First-principles data

r2SCAN+rVV10 gives MnPtO3 in R3c a net moment of 0.00 μB/atom.
HSE06 predicts that wollastonite (calcium metasilicate) in P-1 has a net moment of 0.00 μB/atom.
r2SCAN+rVV10 gives Al<sub>2</sub>GeI<sub>2</sub> in I-4m2 a net moment of 0.00 μB/atom.
r2SCAN+rVV10 predicts that InPdTh in P-62m has a net moment of 0.00 μB/atom.
r2SCAN gives Al<sub>4</sub>Re in Im-3m a net moment of 0.00 μB/atom.
r2SCAN+rVV10 gives KLiZnO2 in I-4m2 a net moment of 0.00 μB/atom.
r2SCAN gives LiF in P42/mnm a net moment of 0.00 μB/atom.
r2SCAN gives H<sub>8</sub>TaW<sub>2</sub> in P4/mmm a net moment of 0.00 μB/atom.
r2SCAN+rVV10 gives AuTl in Fm-3m a net moment of 0.00 μB/atom.
r2SCAN gives Nd2InGe2 in P4/mbm (remark: 4f moments left out) a net moment of 0.00 μB/atom.
r2SCAN predicts that Bi<sub>2</sub>GaO<sub>6</sub>Sc in R3 has a net moment of 0.00 μB/atom.
r2SCAN predicts that AgRbSe in Cmcm has a net moment of 0.00 μB/atom.
rev-vdW-DF2 gives CuSbTe in Cmcm a net moment of 0.00 μB/atom.
r2SCAN predicts that C<sub>2</sub>O<sub>6</sub>PbSr in Cm has a net moment of 0.00 μB/atom.
PBEsol gives Al<sub>3</sub>Li<sub>2</sub>Mg in I4<sub>1</sub>/amd a net moment of 0.00 μB/atom.
r2SCAN+rVV10 gives TlInSe2 in P2/m a net moment of 0.00 μB/atom.